Calculated properties

When Al4 As1 Te3 (I4/mmm, tetragonal) is calculated with optPBE-vdW, the average volume per atom is 24.1 Å³ per atom.

We ran vdW-DF-C09 on Ba1 In3 Mg1 (I-4m2, tetragonal) (biaxial ε_∥ = -0.5%, (001) plane) and found that its average volume per atom is 28.7 Å³ per atom.